Computed values

CdCu2SeSnTe3 (space group Cm), uniaxial strain ε = +3% along [010] by HISS -> theoretical minimum direct band gap 1.017 eV, strain energy 4.870 meV per atom, σ (uniaxial, tension positive) 1.806 GPa
TaAu (space group P4/nmm) by optB88-vdW -> electronic density of states near the Fermi level (within about 0.2 eV) 0.800 states/eV per atom, average Fermi velocity 4.991 10⁵ m/s
Ag2PbS4Zn (space group I-4), ε_biax = -1.5% in the (001) plane by r²SCAN (remark: without LO-TO splitting) -> highest optical phonon frequency at Γ 299 1/cm
BeHgTe3Zn (space group Imm2) by r²SCAN -> theoretical VBM–CBM gap 1.22 eV
BaN2Ti (space group I-42d) by r²SCAN+D3(BJ) -> formation enthalpy -1.51 eV/atom
AlGaIn4P6 (space group P3m1) by PET-OMAD-S+D3(BJ) (machine-learned potential) -> isotropic shear modulus μ (Hill approximation) 32.52 GPa, aggregate Young's modulus Y (VRH) 85.04 GPa, elastic constant C11 118.1 GPa, elastic constant C12 57.05 GPa, elastic constant C13 40.74 GPa, elastic constant C33 150.5 GPa
NaAlSiO4 (space group I-4) by PET-MAD-S 1.6 (machine-learned potential) (remark: without LO-TO splitting) -> highest optical phonon frequency at Γ 960 1/cm
S7SeSn2Ta2 (space group P3m1) by HSE12 -> theoretical VBM–CBM gap 0.00 eV
Ta2Ti3C2N3 (space group P-6m2) by GGA-PBEsol -> total magnetic moment per atom 0.03 μ_B/atom
As3In4N (space group P3m1) by HSEsol -> electronic density of states near the Fermi level (within about 0.2 eV) 0.053 states/eV per atom
In3Ga2P4Sb (space group Cm), +2.25% shear strain between [100] and [010] by MACE-MPA-0 (machine-learned potential) -> strain energy 0.973 meV per atom, shear stress τ 0.534 GPa
BaF5Y (space group P4/mmm), ε_biax = -0.75% in the (001) plane by r²SCAN -> a-axis lattice constant 3.830 Å, lattice parameter c 6.672 Å, mass density 5.450 g/cm³, mean nearest-neighbour distance 2.405 Å, min. F–1NN distance 2.284 Å, maximum first-shell F–neighbour separation r_max 2.835 Å